Computed values

With r2SCAN on HSE06 geometries, we obtain for the B_Si-Mg_Si associate in 4H-carborundum (space group P6₃mc, hexagonal) (4H polytype, charge 0, spin 3/2, on the quasi-cubic site of Si and the quasi-cubic site of Si, about C1 symmetry, nucleus: B with 4 C at 1.67 to 1.77 Å, part of the defect, 1.67 Å from the atom with the most spin) (remark: the ground state is unsure; the sign means little, as η is near 1) a ¹¹B quadrupolar coupling constant CQ of 0.40 MHz. With hybrid DFT (HSE06), we obtain for the V_B-Hᵢ associate in cubic boron nitride (charge 0, spin 1, about C3v symmetry, nucleus: B with 4 N at 1.53 to 1.58 Å, 1.53 Å from the atom with the most spin, mean of 6 alike) a ¹¹B quadrupolar coupling constant CQ of -0.31 MHz, a η_EFG of 0.81, a Voronoi spin population of the atom of -0.002 electrons, a Ns↑ − Ns↓ in the atom's PAW sphere of -0.003 electrons and a p-orbital spin population in the atom's PAW sphere of -0.007 electrons. With r2SCAN on HSE06 geometries, we obtain for the B_Al-Be_Al associate in AlN (aluminium nitride) (charge 0, spin 1/2, about C1 symmetry, nucleus: B with 4 N at 1.60 to 1.67 Å, part of the defect, 1.6 Å from the atom with the most spin) a ¹¹B quadrupolar coupling constant CQ of 0.33 MHz and a Voronoi spin population of the atom of -0.016 electrons.